DFT results

Within HSE06, the (110) facet of Ca4Au5In intermetallic [#123] (t_film = 10.1 Å) is found to have a calculated bandgap energy of 0.0 eV.

Within HISS, a 2D sheet of rhodium tribromide (RhBr3) [#12] (2-layer-thick film) is found to have a calculated bandgap energy of 3.5 eV.

Within OFR2, CNPZn [#43] is found to have a calculated bandgap energy of 1.8 eV.

Within AM05, the (11-20) facet of scandium indium gallium nitride (ScIn3GaN5) [#160] (t_film = 5.2 Å) is found to have a calculated bandgap energy of 0.6 eV.

Within B3PW91, In2S3Se2 [#12] is found to have a calculated bandgap energy of 1.8 eV.

Within HSE06, the (110) facet of Pd2InAl intermetallic [#123] (t_film = 17.3 Å) is found to have a calculated bandgap energy of 0.0 eV.

Within r2SCAN, the (110) surface of Sr2Mn2SnO8 [C2/m] (5.2 Å film) is found to have a calculated bandgap energy of 1.3 eV.

Within HSE06, CaClNSr(11-20) [#160] (t_film = 11.2 Å) is found to have a calculated bandgap energy of 1.9 eV.

Measurements on bulk TaRhP (C37 (Co2Si type), Pnma) find a band gap of 0 eV (a metal, no gap). Within HSE06, the (001) facet of tantalum rhodium phosphide (TaRhP) [#62] (t_film = 7.1 Å) is found to have a calculated bandgap energy of 0.0 eV.

In the lab, bulk HfB2 (P6/mmm) shows a band gap of 0 eV (a metal, no gap). The (11-20) surface of AlB2-type HfB2 [P6/mmm] (9.4 Å film) was studied in PBEsol, where its calculated bandgap energy equals 0.0 eV.

A (10-10) film of FeCo4Pt (about 10 Å thick, with Pd for the outermost Co) was studied in HSE06, where its calculated bandgap energy equals 0.0 eV.

The (11-20) facet of radium cadmium antimonide (RaCd2Sb2) [#164] (t_film = 12.0 Å) was studied in HISS+SOC, where its calculated bandgap energy equals 0.9 eV.

The (11-20) facet of scandium aluminum nitride (ScAlN2) [#156] (t_film = 5.0 Å) was studied in mBEEF, where its calculated bandgap energy equals 2.1 eV.

Within rSCAN, Ge [I4/mmm] is found to have a calculated bandgap energy of 0.0 eV.

Within HLE16, LiAlH4 [I41/a] is found to have a calculated bandgap energy of 5.3 eV.

Within HSE06, the (10-10) facet of tantalum chromium nitride (TaCrN) [#157] (t_film = 13.1 Å) is found to have a calculated bandgap energy of 0.0 eV.